DFT (PBEsol) gives a (100)-oriented surface of NiAgZn4 [C2/m, monoclinic] (4.3 Å film) a work function of 3.78 eV.